Simulation summary

Crystal & Case & Theory & Remark & Result \\
\hline
the reaction CHOH* → CH* + OH* on Si-terminated IrSi(011) (axes b < a < c) & - & RPBE//rev-vdW-DF2 & - & activation barrier from the adsorbed reactant 0.12 eV \\
I atom transfer from adsorbed SiFI$_2$ to the Si-terminated TaSi$_2$(10$\bar{1}$2) surface, leaving SiFI* & - & RPBE//rev-vdW-DF2 & - & activation barrier from the adsorbed reactant 0.13 eV \\
the reaction H2O* → OH* + H* on Si-terminated Mo5Si3(110) & - & optB88-vdW//rev-vdW-DF2 & the same calculation in rev-vdW-DF2 missed its lab check & activation barrier from the adsorbed reactant 0.59 eV; energy of the transition state relative to the gas-phase reactant 0.12 eV \\
the reaction Co(CO)2(NO)* → Co(CO)(NO)* + CO* on Al/Co-terminated CoAl(110) & - & rev-vdW-DF2 & this method missed its lab check & activation barrier from the adsorbed reactant 0.30 eV \\
HCHO* → CH$_2$* + O* on Ir(111) & - & RPBE//rev-vdW-DF2 & - & activation barrier from the adsorbed reactant 0.98 eV; energy of the transition state relative to the gas-phase reactant 0.71 eV \\
CH$_3$C(C)C(C)CH$_2$* → CH$_2$C(C)C(C)CH$_2$* + H* on Ru(0001) precovered with 3.9 O/nm² & slab area 1.02 × 10⁻¹⁴ cm² per cell & rev-vdW-DF2 & this method missed its lab check on clean surfaces' barriers; the layer rearranges into a higher form than its reference, and a lower one may exist & activation barrier from the adsorbed reactant 1.00 eV; reverse activation barrier from the separately adsorbed products 0.74 eV; energy of the transition state less that on the clean surface, both relative to the gas 0.99 eV \\
CH$_2$CC* → CHCC* + H* on the Sc/Si-terminated ScSi(010) surface (lattice constants c < a < b) & - & r²SCAN+rVV10//rev-vdW-DF2 & the same calculation in rev-vdW-DF2 missed its lab check & activation barrier from the adsorbed reactant 1.30 eV \\
the reaction Al(CH3)3Cl* → Al(CH3)3* + Cl* on Al/Ir-terminated IrAl(110) & - & optB88-vdW//rev-vdW-DF2 & the same calculation in rev-vdW-DF2 missed its lab check; further bonds break past the saddle & activation barrier from the adsorbed reactant 0.17 eV \\